Calculated properties

Crystal	Case	Functional	Remark	q(EF = E_VBM), 4H-SiC [e]	Stable defect charge in the n-type limit (EF = E_CBM) of 4H-SiC [e]
C dangling bond (backed by three Si, a C adatom over a second-layer C) near the interface of SiO2 on the polar faces of 4H-SiC (model 2)	0.4 Å into the amorphous SiO2 from interface 1, the Si face, (0001), of 4H-SiC against SiO2	HISS	one site in one model; shallow levels aren't counted	1	0.00
interstitial hydrogen near the 4H-SiC(0001)/Al2O3 interface	4.8 Å into the 4H-SiC from interface 2, the C face, (000-1), of 4H-SiC against Al2O3, bonded to 1 C + 1 Si at charge +1, bonded to 3 Si at charge -1	TASK	one site in one model; shallow levels aren't counted	1	-1